First-principles data

When aqueous hydrolysis of the silicon–nitrogen bond by H2O in silicon nitride modeled as the Si(NH2)2(OH)-NHSiH3 cluster (no further explicit waters, etchant at 1 mol/L, associative path) is calculated with B3LYP-D4/C-PCM (remark: this method missed its lab check; probably overstates the barrier, as another protonated group would leave first; ωB97M-V's Si-N barriers are far below those from measured etch rates), the Gibbs energy rise at 25 °C (between the two points that set ωB97M-V's barrier) is 94.2 kJ/mol.

We ran B3LYP-D4/C-PCM on the aqueous cleavage of the Si-Si bond of SiF3-SiF3 (a cluster model of silicon) by HF (3 further explicit waters, etchant at 1 mol/L, associative path) (remark: this method missed its lab check; rough, as its top isn't a saddle) and found that its Gibbs energy rise at 25 °C (between the two points that set ωB97M-V's barrier) is 73.5 kJ/mol.

We ran B3LYP-D4/C-PCM on the cleavage of the Sn–O bond by HCl in water for the Sn(OH)-OSnOH cluster model of SnO (3 further explicit waters, etchant at 1 mol/L, its parts already together, a path on which the metal first binds the new group) (remark: this method missed its lab check; rough, as its top isn't a saddle; the metal has fewer neighbors than in many solids, so may react far more easily than its film; the metal may hold too few waters; ωB97M-V's barriers on metals are below measured ones; forms with a further bridge, which can be much lower, were left out) and found that its Gibbs energy rise at 25 °C (between the two points that set ωB97M-V's barrier) is 20.8 kJ/mol.

We ran B3LYP-D4/C-PCM on the aqueous cleavage of the Si-O bond of Si(OH)3-OH by water (helped by ethylenediamine) (3 further explicit waters, etchant at 1 mol/L, associative path) (remark: this method missed its lab check) and found that its Gibbs energy rise at 25 °C (between the two points that set ωB97M-V's barrier) is 47.6 kJ/mol.

When the aqueous Si(SiH3)3–Br + H2O reaction (Si–Br cleavage, cluster model of Si following a halogen etch) (2 further explicit waters, in pure water, associative path) is calculated with B3LYP-D4/C-PCM (remark: this method missed its lab check; rough, as its top isn't a saddle), the Gibbs energy rise at 25 °C (between the two points that set ωB97M-V's barrier) is 33.7 kJ/mol.

When the aqueous oxidation of the Si-Ge bond of Si(OH)2-Ge on an edge of a ten-atom cage cut from silicon and capped with H, as on a (100) face, with Si elsewhere (a cluster model of SiGe) by peracetic acid (3 further explicit waters, etchant at 1 mol/L, multistep oxidation) is calculated with B3LYP-D4/C-PCM (remark: this method missed its lab check; ωB97M-V's barriers for Ge and SiGe are far above those from measured etch rates), the Gibbs energy rise at 25 °C (between the two points that set ωB97M-V's barrier) is 63.8 kJ/mol.

When the Si–H bond-breaking reaction of SiH(SiH3)F–H, a cluster model for Si, with F⁻(aq) (3 further explicit waters, etchant at 1 mol/L, associative path) is calculated with B3LYP-D4/C-PCM (remark: this method missed its lab check), the Gibbs energy rise at 25 °C (between the two points that set ωB97M-V's barrier) is 86.4 kJ/mol.